With rev-vdW-DF2, we obtain for the band of the Si-O stretch of OH bonded to Ru and Si (one mode per cell) at the reacting site after the step O-H* + Ru(EtCp)(dmpd) → O-Ru(dmpd)* + EtCpH (dmpd = 2,4-dimethylpentadienyl) on α-cristobalite SiO2(101) with 4.9 single silanols per nm² (1.6 nm² cell) (remark: such values missed their lab check in r2SCAN+rVV10; the product may have lower forms) a harm. freq. of 839 cm^-1.